Calculations on the etch step (*O)3SiF + HF(g) + H2O(g) → (*O)2SiF2 + *OH + H2O(g) (HF breaking the Si-O back bond, with H2O as the proton's relay; biaxially strained by -2%) on (101) surface of α-cristobalite SiO2 with a single-silanol density of 4.9 nm⁻² (computational cell spanning 1.57 nm² in the surface plane) with RPBE//r2SCAN+rVV10 (remark: not checked against measurements; a better way to the gas may need less) yield an E_des of the gaseous product of 0.34 eV.